Simulation summary

Formula & Space group & System & Theory & Theoretical largest E_g near the Fermi energy [eV] & Largest single-site spin moment (m_max) [Bohr magnetons] \\
\hline
orthorhombic Cl1 Cs2 O1 Rb1 & Cmcm & substitutional F impurity at the O site, 1 out of 6 & HSE06+SOC & 1.778 & 0.009 \\